Within DFT (r2SCAN), Ag₃Sn₂Ge₃P₆ (I-43m) (for T = 600 K) is found to have a phonon thermal conductivity of 0.62 W m-1 K-1, an isotopically pure lattice thermal conductivity of 0.64 W m-1 K-1, a κ_lat (grain size 100 nm) of 0.56 W m-1 K-1, a lattice component of thermal diffusivity of 0.32 mm²/s, an isochoric heat capacity per unit volume of 1.93 MJ/(m³ K) and a specific-heat-weighted anharmonic phonon linewidth in percent of frequency of 6.5.